Simulation summary

reaction Ru(EtCp)2* → Ru(cyclo[C(CH2CH3)CCHCHCH])(EtCp)* + H* on Ru(10-15) precovered with 5.9 O per nm², supercell area of 1.69 nm²
functional: optB88-vdW//rev-vdW-DF2
remark: the same calculation in rev-vdW-DF2 missed its lab check on clean surfaces' barriers; the layer rearranges into a higher form than its reference, and a lower one may exist; the search may have missed a lower arrangement of the layer
transition-state level on the energy profile, with the gas-phase reactant as zero: -1.51 eV

H₂O* → OH* + H* on Mo(321) precovered with 3.0 (CH₃)₃CN/nm², supercell area of 1.67 nm²
functional: rev-vdW-DF2
remark: this method missed its lab check on clean surfaces' barriers; the layer has a lower arrangement that the search missed; counts from the reactant's rearranged layer; the top may be too high, as its layer is in a higher form than the reactant's; the search may have missed a lower arrangement of the layer; any barrier to entering the layer is left out
transition-state level on the energy profile, with the gas-phase reactant as zero: -0.39 eV